Simulation summary

In2Te (C2/m) by DFT-PBEsol => DOS within ~0.2 eV of E$_F$ 0.410 states/eV per atom
Ru$_3$Ni$_2$ (Cmmm) by PBEsol+SOC => DOS within ~0.2 eV of E$_F$ 1.297 states/eV per atom
1T-NbTe$_2$, +0.75% uniaxial strain along [11-20] by HSE12 => DOS within ~0.2 eV of E$_F$ 0.490 states/eV per atom, average v$_F$ 5.839 10⁵ m/s
NbRuIrCu (Pmmm) by DFT (LDA) => DOS within ~0.2 eV of E$_F$ 0.921 states/eV per atom, average v$_F$ 2.879 10⁵ m/s
In$_4$NAs$_3$ (Amm2), -2.25% biaxial strain in the (001) plane, other dimensions held by DFT (LDA) => DOS within ~0.2 eV of E$_F$ 0.160 states/eV per atom
AgCdBi (C2/m) by r²SCAN+SOC => DOS within ~0.2 eV of E$_F$ 0.251 states/eV per atom
half-Heusler LiInGe (F-43m) by DFT-PBEsol => DOS within ~0.2 eV of E$_F$ 0.041 states/eV per atom
NbWSnP (Imm2) by DFT-PBEsol => DOS within ~0.2 eV of E$_F$ 0.277 states/eV per atom, average v$_F$ 4.555 10⁵ m/s, polycrystalline shear modulus in the Voigt-Reuss-Hill approximation 69.43 GPa, E$_{VRH}$ 183.9 GPa, direction-averaged Drude plasma frequency 3.023 eV, directionally averaged resistivity–mean free path product 27.68 10⁻¹⁶ Ω m²